Q: What does HSE06 give for monoclinic MgTeO4 [P2/c]?
A: The calculated Eg is 3.79 eV.

Q: What does r²SCAN give for rhombohedral GaRh3Y2 [R-3m]?
A: The elongation of the Wulff shape is 1.03, the flatness of the equilibrium crystal shape is 1, the dominant facet family's share of the equilibrium crystal shape (ECS) area is 18 %, the mean specific surface energy of the Wulff polyhedron is 1.635 J/m2, the energy of formation for a particle 5 nanometres in size is -0.683 eV atom⁻¹ and the sphericity (Wulff construction) is 0.98.

Q: What does r²SCAN give for Y3InN2 [P63/mmc]?
A: The {0001} Wulff area fraction is 11.2 %.

Task: estimate the r²SCAN+U+rVV10 result for ilmenite-type SnTiO3.
Answer: volume per atom 15.2 Å^3/atom

Task: estimate the r²SCAN result for a bromine interstitial defect in hexagonal Ni5Si3 [P63/mcm].
Answer: binding energy of a single interstitial Br atom -3.65 eV, change in cell volume induced by one extra bromine atom 23.9 Å^3 and Br-induced change in net cell magnetic moment (one atom added) 0.00 μ_B

Task: estimate the B3LYP result for tetragonal Cu7NaP8N16 [I-4].
Answer: E_form -0.19 eV atom⁻¹

Q: What does r²SCAN give for a (10-12)-oriented TiP-type HfAs surface?
A: The electron work function is 3.54 eV.

Task: estimate the HSE06 result for orthorhombic LaAsTe [Pnma].
Answer: calculated smallest valence-to-conduction band separation at the same k-point 0.46 eV and calculated band-gap energy (incl. SOC) 0.39 eV

Task: estimate the r²SCAN+rVV10 result for cubic PbTiO3 [Pm-3m].
Answer: ρ 8.33 g cm⁻³, decomposition energy (negative if stable) 19 meV atom⁻¹ and cohesion energy 5.90 eV atom⁻¹
As measured, PbTiO3 (perovskite, P4mm) has a density of 8.014 g/cm³ (from unit-cell volume).

Task: estimate the HSE06, on the structure from r²SCAN, of the electrons alone, at long wavelengths result for SrRhTeO6 [P312].
Answer: refractive index n 2.025 and linear birefringence 0.414

Task: estimate the HSE06 result for tetragonal Zn2CdMgSe4 [I-4].
Answer: calculated Eg 2.37 eV

Q: What does r²SCAN+rVV10 give for rhombohedral Pt4NaS8 [R-3m]?
A: The volume per atom is 21.5 Å^3/atom.

Task: estimate the DD-r²SCANH with spin-orbit coupling result for cubic LuBa2SbO6 [Fm-3m].
Answer: calculated Eg 6.65 eV

Task: estimate the r²SCAN result for orthorhombic Al6Fe6Sc [Immm].
Answer: largest site-resolved magnetic moment 2.20 μ_B, spontaneous magnetization 0.76 T, magnitude of the spin polarisation P at the Fermi energy 0.00 % and min(E_non-FM) − EFM 5 meV per magnetic atom

Q: What does r²SCAN give for the (201) surface of Sc2Pt3Si2 [Pbam]?
A: The electron work function is 4.38 eV.

Q: What does r²SCAN+rVV10 give for the (210) surface of MoRuP [Pnma]?
A: The electron work function is 4.65 eV.

Q: What does r²SCAN give for orthorhombic Tl2Gd [Cmmm]?
A: The volume per atom is 27.2 Å^3/atom.

Q: What does r²SCAN give for hexagonal Co13Y3B2 [P6/mmm]?
A: The volume per atom is 12.8 Å^3/atom.

Q: What does LDA give for the (331) surface of zinc-blende GaSb [F-43m]?
A: The surface energy per unit area is 0.79 J/m2.

Task: estimate the r²SCAN+U result for hexagonal W8Sn5O22 [P63/m].
Answer: shear modulus 41 GPa and Young's modulus of elasticity 104 GPa

Q: What does r²SCAN give for a (001)-oriented triclinic Ge15TcTe8Se8 surface [P1] (remark: may be polar)?
A: The surface energy per unit area is 0.26 J/m2.

Task: estimate the r²SCAN result for the (0001) surface of PrTh [R-3m].
Answer: DFT-r2SCAN adsorption energy of atomic hydrogen -0.80 eV

Q: What does r²SCAN+rVV10 give for tetragonal Ga3Rb [I-4m2]?
A: The shear modulus is 30 GPa and the Young's modulus of elasticity is 72 GPa.

Q: What does r²SCAN give for hexagonal Zn4AuZr [P6/mmm]?
A: The ρ is 9.52 g cm⁻³, the decomposition energy (negative if stable) is 13 meV atom⁻¹, the cohesion energy is 2.80 eV atom⁻¹ and the DOS at the Fermi level is 0.39 per eV per atom.